Calculated properties

Ba2MgSe2F2 [P-4m2, #115]; PBEsol; CBM effective mass: 0.34 m_e
Nb2Ru5Ni [Pmmm]; PET-OMat-S (machine-learned potential) (remark: without LO-TO splitting); highest Γ-point phonon frequency: 212 cm-1